Calculated properties

We ran PBEsol on r2SCAN geometries on the recoil ejection of Cl from the surface of clean Al(111) surface after addition of 4.8 Cl/nm² (momentum imparted along the outward normal to the topmost atom, Cl, held to the surface by 1 Cl-Al bond, 0.83 nm² surface cell at 0 K) (remark: the same calculation in r2SCAN missed its lab check on differences between elements' cohesive energies) and found that its frozen-atom removal energy (to take neutral Cl far away with every atom frozen) is 5.18 eV.
When SiMe3(OEt) adsorbed on hydroxylated monoclinic ZrO2(-111), with 4.5 bridging OH per nm² (molecular adsorption, coverage 0.75 nm⁻²) is calculated with HSE06-D3//r2SCAN+rVV10 (remark: not checked against measurements; a bond of the surface opens), the adsorption energy (negative if bound) is -1.12 eV.
When TiF4/Ge(100)-p(2×2), clean surface with buckled dimers (molecular adsorption, coverage 0.78 nm⁻²) is calculated with HSE06-D3//r2SCAN+rVV10 (remark: the same calculation in r2SCAN+rVV10 missed its lab check), the adsorption energy (negative if bound) is -0.57 eV.
We ran DFT-r2SCAN on a defect pair of the gallium self-interstitial and a carbon dopant on an oxygen site (Ga_i–C_O) in monoclinic gallium oxide (charge +3, on the Ga site with 4 O at 1.84 to 1.87 Å and the O site with 3 Ga at 1.84 to 1.94 Å, atom: C with 1 O at 1.56 Å and 3 Ga at 1.91 to 2.01 Å, part of the defect) and found that its Bader charge of C (ground state) is -0.72 e.
We ran harmonic transition-state theory on rev-vdW-DF2 on *AlH2(CH3) → *AlH2 + *CH3 on the Al-terminated (100) facet of RuAl (remark: this method missed its lab check on barriers) and found that its log10 of the forward rate constant in s⁻¹ (200 °C) is 0.5, its log10 of the forward rate constant in s⁻¹ (300 °C) is 2.6, its log10 of the forward rate constant in s⁻¹ (400 °C) is 4.1, its log10 of the backward rate constant in s⁻¹ (300 °C, per site at unit coverages) is 6.0 and its log10 of the reaction probability per collision from the gas (300 °C) is 0.0.
We ran ωB97M-V//ωB97X-D3(BJ) on the gas-phase unimolecular decomposition of the TaO2(OH) cation to the TaO2 cation and neutral OH (remark: not checked against measurements) and found that its dissociation energy at 0 K is 3.68 eV.
When the dissociation of adsorbed CH2C(CH)C(CH2)CH2 into adsorbed CH2C(CH2)C(CH)CH and adsorbed H on the Ru/Si-terminated (110) surface of CsCl-type RuSi is calculated with rev-vdW-DF2 (remark: this method missed its lab check), the activation barrier from the adsorbed reactant is 0.68 eV.
We ran r2SCAN-D4//ωB97X-D3(BJ) on the gas-phase dissociative electron attachment e⁻ + CF3OCF3 → CF3O⁻ + CF3 (parent molecule: bis(trifluoromethyl) ether) (remark: not checked against measurements) and found that its thermochemical threshold energy at 0 K is -0.15 eV.
We ran PBEsol ΔSCF on r2SCAN+rVV10 geometries on a surface Co atom (bonded to 9 Co, and to 2 C of the adsorbate; 0.1 Å above the adsorbate-free surface's top heavy atom; one of 2 alike) beside reacted MgCp2 (split into C5H5Mg (on Co) and C5H5 (on Co)) on Co(0001) (clean surface) (at a coverage of 1.19/nm²) (remark: its lab check passed, but had no case like this; other products may be lower; about the mean of a spin-split line) and found that its core-level Co 2p3/2 binding-energy shift (relative to the substrate's own line) is -0.15 eV.
We ran LAK on r2SCAN geometries on an O atom (bonded to 2 In and 1 Ga; 3.79 Å from the defect) at an O vacancy holding two H (charge 0; as two H on metals; the missing O was bonded to 2 In and 1 Ga; nearest metals Ga at 1.8 Å, In at 2.1 Å, In at 2.4 Å, Ga at 3.4 Å and Zn at 3.5 Å) in amorphous phase of In-Ga-Zn-O with 3:1:2 cation stoichiometry (remark: such values missed their lab check; a learned potential made the glass; the sign means little, as η is near 1) and found that its quadrupole coupling C_Q of ¹⁷O is -4.89 MHz.
We ran PBE0-D3(BJ)//ωB97X-D3(BJ) on the H-loss channel forming SiHF⁻ in DEA to gaseous SiH2F (remark: not checked against measurements) and found that its thermochemical threshold energy at 0 K is 1.68 eV.
When P on the Al site at the Σ11 (113)[1-10] symmetric tilt grain boundary in L1_2 Al3Sc (solute concentration at the boundary of 1 atom/1.11 nm²) is calculated with RPBE (remark: not checked against measurements), the Rice-Wang change in the work of separation per solute atom (negative if embrittling) (solute at its most stable site on either fracture surface) is -0.88 eV.
We ran DFT-r2SCAN on (O2)_i in a-InZnO (In:Zn = 5:1) (site: beside a void, form at q = 0: triplet O2, metal bonds: none on the first O, In at 2.46 Å on the second O) (remark: a learned potential made the glass; not checked against measurements, and a related check on crystals missed; one site in one model; in a larger cell the conduction band may take its electrons) and found that its effective correlation energy U is 0.42 eV.
When N substituting for O near the a-HfO2/a-In3GaZn2O8 interface (depth in a-In3GaZn2O8 = 6.4 Å, relative to interface 1) is calculated with DFT-r2SCAN (remark: one site in one model; the glass itself may hold the carrier; includes a wider rearrangement of the stack; the same calculation in HSE06 missed its lab check), the transition level above valence band of amorphous In3GaZn2O8 (+3/+2) is 0.34 eV, the transition level above valence band of amorphous In3GaZn2O8 (+2/0) is 0.89 eV and the transition level above valence band of amorphous In3GaZn2O8 (+2/-1) is 0.90 eV.
We ran rev-vdW-DF2 on the reaction AlH3* + CuCl* → AlH3Cl* + Cu* on Cu(111) (remark: this method missed its lab check; a lower path, on which other bonds change too, may exist; further bonds break past the saddle) and found that its activation barrier from the separately adsorbed reactants is 0.21 eV.
We ran CCSD(T)//ωB97X-D3(BJ) on the gas-phase dissociative electron attachment e⁻ + SiH2(OH)2 → SiH(OH)2 + H⁻ (remark: not checked against measurements) and found that its thermochemical threshold energy at 0 K is 3.33 eV.
When the gas-phase dissociative ionization e⁻ + SbH2(OMe) → SbH2⁺ + OCH3 + 2 e⁻ is calculated with PBE0-D3(BJ)//ωB97X-D3(BJ) (remark: not checked against measurements), the thermochemical threshold energy at 0 K is 11.28 eV.
When RhIn3 [P42/mnm] (r2SCAN structure) is calculated with DFT-PBEsol, the ballistic conductance per area (across the (001) plane) is 0.214 ×10¹⁵ S/m², the ballistic conductance per area (across the (100) plane) is 0.171 ×10¹⁵ S/m², the ballistic conductance per area (across the (110) plane) is 0.161 ×10¹⁵ S/m², the ballistic conductance per area (across the (101) plane) is 0.187 ×10¹⁵ S/m² and the ballistic conductance per area (across the (111) plane) is 0.182 ×10¹⁵ S/m².
We ran r2SCAN+rVV10 on rescaled rev-vdW-DF2 geometries on Mo(110) with subsurface interstitial C (1.8 C atoms/nm², lowest-energy site within 2.15 Å below the surface) (remark: the same calculation in rev-vdW-DF2 missed its lab check on pure metals) and found that its absorption energy (C taken from gaseous CH4 minus 2 H2, negative if exothermic) is 1.85 eV and its energy relative to C on the surface is 0.71 eV.
We ran rev-vdW-DF2 on CHC(CF3)O on Rh(111) and found that its shortest bond from adsorbate C to surface Rh is 2.01 Å, its shortest bond from adsorbate O to surface Rh is 2.03 Å, its C-H bond length within the adsorbate is 1.11 Å, its longest C-C bond length within the adsorbate is 1.53 Å, its C-O bond length within the adsorbate is 1.32 Å and its C-F bond length within the adsorbate is 1.35 Å.
We ran r2SCAN+rVV10 on rescaled rev-vdW-DF2 geometries on F migration (inward) at C54 TiSi2(111) (Si termination) (axes a < b < c, 1.5 F atoms/nm², from its most stable site on the surface to that up to 2.15 Å deep) (remark: not checked against measurements; the clean surface is partly reconstructed) and found that its overall barrier (without zero-point energy) is 3.18 eV.
We ran LAK on r2SCAN geometries on an In atom (bonded to 6 O; to 5 O without the defect; 3.28 Å from the defect) at interstitial H (charge +1; as a hydroxyl; nearest metals Ga at 2.3 Å, In at 2.8 Å, In at 2.9 Å, In at 3.2 Å and In at 3.3 Å) in amorphous InGaZnO4 with a low mass density of 5.53 g cm⁻³ (remark: such values missed their lab check, which had only other elements; a learned potential made the glass) and found that its quadrupole coupling C_Q of ¹¹⁵In is 332 MHz.
We ran r2SCAN+rVV10//rev-vdW-DF2 on RuCl2(CO) adsorbed on Ru(0001) with an O precoverage of 9.8 nm⁻² (supercell area of 1.02 nm²) (remark: the same calculation in rev-vdW-DF2 missed its lab check on clean surfaces; the layer rearranges into a higher form than its reference, and a lower one may exist) and found that its formation energy (against Ru(s), CH4(g), H2O(g), HCl(g) and H2(g)) is 0.81 eV.
When the Al(N(CH3)2)Cl surface species on Al3Ti(110) cut so that Al forms the outermost layer is calculated with rev-vdW-DF2, the net Bader charge on the adsorbate is -0.63 e, the work function change on adsorption (one adsorbate per 1.4 nm²) is -0.09 eV and the highest harmonic wavenumber of the adsorbate is 2981 cm-1.
When a C dangling bond (backed by three C, a C on a Si site of the top layer) near the interface of SiO2 on the polar faces of 4H-SiC (model 4) (1.1 Å into the 4H-SiC from interface 1, the Si face, (0001), of 4H-SiC against SiO2) is calculated with TASK (remark: one site in one model; the same calculation in HSE06 failed its lab check), the effective correlation energy U (charge 0) is 1.91 eV.
We ran RPBE on rescaled PBEsol geometries on a free-standing 1.84 nm thick (100) film of CoAl [Pm-3m] (13 atomic layers, both faces Al-terminated) (remark: not checked against measurements) and found that its excess energy over the bulk crystal (0 K, surplus atoms referred to Al metal) is 0.097 eV/atom and its excess energy per nominal surface area (0 K, surplus atoms referred to Al metal) is 1.23 J/m².
We ran DFT (LDA) on the non-polar Pbcn phase of HfO2 with 25% of the cations replaced by Zr (relaxed lattice parameters and positions (zero stress), one Hf24Zr8O64 SQS, no configurational averaging) (remark: not checked against measurements) and found that its energy relative to the polar Pca21 phase is 134.0 meV per formula unit.
We ran LAK on r2SCAN geometries on an H atom (of a hydroxyl; nearest O at 0.986 and 1.67 Å; its O has In at 2.23 Å (which has 6 O), In at 2.25 Å (6 O)) at interstitial H (charge -1; as a hydroxyl; nearest metals Ga at 2.3 Å, In at 2.6 Å, In at 2.7 Å, Ga at 2.7 Å and In at 2.9 Å) in amorphous phase of In-Ga-Zn-O with 2:2:1 cation stoichiometry (remark: such values missed their lab check, which had only other elements; a learned potential made the glass; the structure isn't a minimum in HSE06; metals trap two of the electrons, and in HSE06 such forms are almost never as stable as charge +1) and found that its quadrupole coupling C_Q of ²H is 0.217 MHz and its field-gradient asymmetry η is 0.05.
We ran DFT-r2SCAN on an O atom (bonded to 2 Ga and 1 Zn; 2.50 Å from the defect) at interstitial H (charge -1; as H on metal; nearest metals Ga at 1.5 Å, Ga at 1.8 Å, Ga at 3.0 Å, Ga at 3.1 Å and Ga at 3.2 Å) in amorphous ternary oxide containing gallium and zinc in a mole ratio of 5 to 1 (remark: such values missed their lab check; a learned potential made the glass; usually not the lowest form at this charge) and found that its quadrupole coupling C_Q of ¹⁷O is 3.39 MHz and its field-gradient asymmetry η is 0.78.
When the vapor-phase elimination of atomic O from MnOCl2 to give MnCl2 is calculated with PBE0-D3(BJ)//ωB97X-D3(BJ) (remark: not checked against measurements), the bond dissociation energy at 0 K is 2.29 eV.
We ran rev-vdW-DF2 on Zr on W's site beside O on Se's site in free-standing monolayer 2H-WSe2 (remark: not checked against measurements) and found that its formation energy when neutral (from hcp Zr, O2 gas, bcc W and solid Se) is -3.26 eV.
We ran HSE06 on r2SCAN geometries on an In atom (neighbours O at 2.14, 2.16, 2.17, 2.21, 2.24 and 2.33 Å; nearest metal Zn at 3.15 Å; 2.84 Å from the defect) at interstitial H (charge 0; as H on metal; nearest metals Zn at 1.8 Å, Ga at 2.6 Å, Zn at 2.8 Å, In at 2.8 Å and In at 3.1 Å) in amorphous phase of In-Ga-Zn-O with 4:2:3 cation stoichiometry (remark: a learned potential made the glass; the structure isn't a minimum in HSE06; this method's Ga and In couplings were 30 to 70% too small in two measured radicals; the isotropic part lacks core polarization; this form is never the stable one in HSE06) and found that its isotropic ¹¹⁵In hyperfine coupling is -42.0 MHz, its principal ¹¹⁵In hyperfine value (smallest in size) is -41.1 MHz, its principal ¹¹⁵In hyperfine value (middle in size) is -42.0 MHz and its principal ¹¹⁵In hyperfine value (largest in size) is -42.9 MHz.